formula & space group & system & functional & result \\
\hline
monoclinic ordered SbBiSe1.5Te1.5 & Cm & - & MS0 & computed energy gap 0.29 eV \\
tetragonal In2Ni4Ir2C & P4/mmm & neutral missing C atom (V_C), 36-atom supercell, referenced to the pure elements & r2SCAN+rVV10 & formation enthalpy 0.56 eV \\